Simulation summary

| crystal | system | functional | remark | silicon 2p3/2 ionisation energy referred to the adsorbate-free surface's vacuum level after calibration against a single measured line [eV] | Si 2p3/2 binding energy shift relative to the substrate peak [eV] |
|---|---|---|---|---|---|
| Si(100)-(2×1), with one OH and one H on each dimer, and every OH on the same side of the row | surface Si atom (bonded to O and 2 Si, and to N of the adsorbate; 1.4 Å below the adsorbate-free surface's top heavy atom) beside reacted Sn(NMe2)4 (split into C6H19N3Sn (with H from the slab, on Si) and C2H6N (on Si)), coverage 0.85 per nm² | PBEsol ΔSCF on r²SCAN+rVV10 geometries | its lab check passed, but had no case like this; other products may be lower | 104.91 | 1.20 |